DFT results

Formula & Space group & Theory & Site magnetic moment (max.) [μB] & μ$_{0M}$ [T] & Absolute value of the spin polarization at E$_F$ [%] & Energetic preference for ferromagnetism over the lowest-lying alternative ordering [meV per magnetic atom] \\
\hline
Mo$_2$CeP$_2$ & I4/mmm & DFT (PBE) & 0.62 & 0.00 & 0.0 & -2 \\